HSE06 run on lithium niobate-type MgTiO3 finished: calculated least direct gap = 5.32 eV, calculated band gap with spin-orbit coupling = 5.10 eV; vs experimental value: MgTiO3 (R-3): band gap = 3.7 eV (298 K); MgTiO3 (geikielite, R-3): band gap = 3.7 eV
HSE06 run on C2H6Br3InSe [Pnma] finished: calculated least direct gap = 4.27 eV, calculated band gap with spin-orbit coupling = 4.23 eV
HSE06 run on SnSbS2Cl [P21/m] finished: calculated least direct gap = 1.72 eV, calculated band gap with spin-orbit coupling = 1.57 eV, calculated least direct gap with spin-orbit coupling = 1.69 eV
HSE06 run on Sr2(CN2)BrCl [Cm] finished: calculated least direct gap = 5.80 eV, calculated band gap with spin-orbit coupling = 5.35 eV